CaYIr₄ in F4̄3m, No. 216, 193Ir Mössbauer spectrum / DFT (r2SCAN) / Ir Mössbauer isomer shift with respect to iridium metal: 1.18 mm/s
V3Ir2Pt in P4/mmm, 193Ir Mössbauer spectrum / DFT (r2SCAN) / Ir Mössbauer isomer shift with respect to iridium metal: 1.40 mm/s
MoNiIr2 in I4/mmm, 193Ir Mössbauer spectrum / DFT (r2SCAN) / Ir Mössbauer isomer shift with respect to iridium metal: 0.91 mm/s
LiPaIr in P4/nmm, 193Ir Mössbauer spectrum / DFT (r2SCAN) / Ir Mössbauer isomer shift with respect to iridium metal: 3.46 mm/s
Ba₈IrO₂ in C2/m, No. 12, 193Ir Mössbauer spectrum / r2SCAN+rVV10 / Ir Mössbauer isomer shift with respect to iridium metal: 3.27 mm/s
GaIrCl6 in C2, 193Ir Mössbauer spectrum / r2SCAN+rVV10 / Ir Mössbauer isomer shift with respect to iridium metal: -1.83 mm/s
Ba₂IrPt₃Sn₄ in P4̄m2, No. 115, 193Ir Mössbauer spectrum / DFT (r2SCAN) / Ir Mössbauer isomer shift with respect to iridium metal: -0.35 mm/s
FeIrBr₆ in P3̄1c, No. 163, 193Ir Mössbauer spectrum / r2SCAN+rVV10 / Ir Mössbauer isomer shift with respect to iridium metal: -1.82 mm/s
Sr₂CaLaIr in P4/mmm, No. 123, 193Ir Mössbauer spectrum / DFT (r2SCAN) / Ir Mössbauer isomer shift with respect to iridium metal: 3.39 mm/s
Ba3Ir in Cmmm, 193Ir Mössbauer spectrum / r2SCAN+rVV10 / Ir Mössbauer isomer shift with respect to iridium metal: 3.13 mm/s
RbCoIrS3 in P21/m, 193Ir Mössbauer spectrum / DFT (r2SCAN) / Ir Mössbauer isomer shift with respect to iridium metal: -0.83 mm/s
Hf₅Mn₄Ir in P4/mmm, No. 123, 193Ir Mössbauer spectrum / DFT (r2SCAN) / Ir Mössbauer isomer shift with respect to iridium metal: 1.18 mm/s
Ca₂ScIrO₆ in P2₁/c, No. 14, 193Ir Mössbauer spectrum / DFT (r2SCAN) / Ir Mössbauer isomer shift with respect to iridium metal: -0.10 mm/s
Mg₂NiIrAs₂ in Ibam, No. 72, 193Ir Mössbauer spectrum / DFT (r2SCAN) / Ir Mössbauer isomer shift with respect to iridium metal: -1.12 mm/s
Zr₂IrZn₆ in P3̄m1, No. 164, 193Ir Mössbauer spectrum / DFT (r2SCAN) / Ir Mössbauer isomer shift with respect to iridium metal: 0.11 mm/s
ZrCoIrZn in F4̄3m, No. 216, 193Ir Mössbauer spectrum / DFT (r2SCAN) / Ir Mössbauer isomer shift with respect to iridium metal: 0.92 mm/s
CaIrSb₂ in P4/nmm, No. 129, 193Ir Mössbauer spectrum / DFT (r2SCAN) / Ir Mössbauer isomer shift with respect to iridium metal: -0.93 mm/s
SrNiIrAl₅ in Imm2, No. 44, 193Ir Mössbauer spectrum / DFT (r2SCAN) / Ir Mössbauer isomer shift with respect to iridium metal: 1.23 mm/s
AgIrF₅ in C2/c, No. 15, 193Ir Mössbauer spectrum / DFT (r2SCAN) / Ir Mössbauer isomer shift with respect to iridium metal: -1.96 mm/s
Co3Ir2 in C2/m, 193Ir Mössbauer spectrum / DFT (r2SCAN) / Ir Mössbauer isomer shift with respect to iridium metal: 0.58 mm/s
Lu₃Ir in Pnma, No. 62, 193Ir Mössbauer spectrum / DFT (r2SCAN) / Ir Mössbauer isomer shift with respect to iridium metal: 2.68 mm/s
RbNiIrCl6 in P312, 193Ir Mössbauer spectrum / r2SCAN+rVV10 / Ir Mössbauer isomer shift with respect to iridium metal: -1.94 mm/s
MgIr₂B₂ in I4/mmm, No. 139, 193Ir Mössbauer spectrum / DFT (r2SCAN) / Ir Mössbauer isomer shift with respect to iridium metal: 0.42 mm/s
Zr₃Ir₂Zn in Pmma, No. 51, 193Ir Mössbauer spectrum / DFT (r2SCAN) / Ir Mössbauer isomer shift with respect to iridium metal: 1.43 mm/s